Calculated properties

Ru adatom on Ru(0001), ε_biax = −3% was studied in r2SCAN+rVV10 (remark: functionals disagree on its spin), where its shortest adatom–Ru bond length at the saddle point of the hop with the lowest activation energy equals 2.39 Å, its height h at the TS of the most favorable hop, above the top atom of the clean surface equals 1.98 Å, its Bader partial charge at the lowest-barrier hop's transition state equals 0.10 e and its magnitude of the adatom's Hirshfeld magnetic moment (spin only) at the easiest hop's transition state equals 2.14 μB.